Task: estimate the HSE result for Zr$_{3}$B$_{4}$ (Immm, #71).
Answer: electronic density of states near the Fermi level (within about 0.2 eV) 0.334 states/eV per atom

Q: What does MS2 give for LiO (P4$_{2}$/mnm, #136)?
A: The reflectance R at λ = 589 nm is 6.008 %, the refractive index n (λ = 589 nm) is 1.649, the optical constant k at λ = 589 nm is 0.000, the refractive index n (λ = 193 nm) is 2.019 and the optical constant k at λ = 193 nm is 0.008.

Task: estimate the AK13 result for Zn3TaVO8 (Cmc21) (remark: doubtful).
Answer: harmonic average of the effective mass of holes over crystal directions 2.432 m_0

Task: estimate the GLLB-SC result for ordered Ga$_{2}$Si$_{0.5}$Ge$_{0.5}$Te (I$\bar{4}$, #82).
Answer: harmonic average of the effective mass of holes over crystal directions 0.136 m_0